First-principles data

When Se-site B in zinc selenide (ZnSe) is calculated with DD-RSH-CAM, the r_min(B–Zn), charge state q = +1 is 2.09 Å, the displacement of B from the lattice site in charge state +1 is 0.71 Å, the r_min(B–Zn), charge state q = 0 is 2.09 Å, the displacement of B from the lattice site in charge state 0 is 0.46 Å, the r_min(B–Zn), charge state q = -1 is 2.10 Å and the displacement of B from the lattice site in charge state -1 is 0.10 Å. When Te-site B in zinc telluride (ZnTe) is calculated with DD-RSH-CAM, the r_min(B–Zn), charge state q = -1 is 2.10 Å, the displacement of B from the lattice site in charge state -1 is 0.25 Å, the r_min(B–Zn), charge state q = -2 is 2.06 Å, the displacement of B from the lattice site in charge state -2 is 0.11 Å, the r_min(B–Zn), charge state q = -3 is 2.01 Å and the displacement of B from the lattice site in charge state -3 is 0.06 Å.